Calculated properties

## YMn₂Al₅ [No. 139]
r2SCAN meta-GGA results
partial DOS of Y 4d states at E_F per eV and Y atom: 0.38
partial DOS of Mn 3d states at E_F per eV and Mn atom: 0.53
partial DOS of Al 3p states at E_F per eV and Al atom: 0.16